Calculated properties

ruthenium(IV) oxide(001) slab (Pbcn, no. 60) | r2SCAN | surface formation energy: 1.46 J/m^2
potassium hexafluoroantimonate(V) (Fm-3m, no. 225), (210) surface plane | r2SCAN (remark: perhaps lowered by a distortion) | surface formation energy: 0.13 J/m^2
TaPtCu(010) slab (Ama2, no. 40) | r2SCAN | surface formation energy: 1.88 J/m^2
Ca3TbAlTi3O12(10-1) slab (Pc, no. 7) | r2SCAN | surface formation energy: 1.44 J/m^2
C14 HfFe2 (P63/mmc), (11-20) surface | r2SCAN | surface formation energy: 2.68 J/m^2
Mn2CoAl(210) slab (P4_2/mnm, no. 136) | r2SCAN | surface formation energy: 2.00 J/m^2
BaMgO2(10-12) slab (P3_121, no. 152) | r2SCAN | surface formation energy: 1.10 J/m^2
HfCrAs (P-62m), (11-21) surface | r2SCAN | surface formation energy: 1.49 J/m^2
TiMnH(211) slab (Pmma, no. 51) | r2SCAN | surface formation energy: 1.83 J/m^2
NaAl(SeO4)2(001) slab (C2/m, no. 12) | r2SCAN (remark: may be polar) | surface formation energy: 1.10 J/m^2
ordered Hf0.5Zr0.5O(21-30) slab (P-6, no. 174) | r2SCAN | surface formation energy: 2.04 J/m^2
MnSn(PO4)2 (P21/m), (010) surface | r²SCAN+U | surface formation energy: 0.57 J/m^2